Calculated properties

r2SCAN+rVV10 predicts that the reaction O-H* + In(NMe2)3 → O-In(NMe2)2* + HNMe2 (first ligand exchange) on hydroxylated β-Ga2O3(010) with a terminal-OH coverage of 5.8 per nm² and a bridging-OH coverage of 5.8 per nm² (1.37 nm² cell) has a product-state bond length of the newly formed In–O bond of 2.18 Å.